First-principles data

## monoclinic CoV₂O₁₀P₂(001) surface (P2₁/c, monoclinic), top layer O, then half a plane of P and 2 O
r2SCAN+U results
surface energy γ: 1.60 J/m2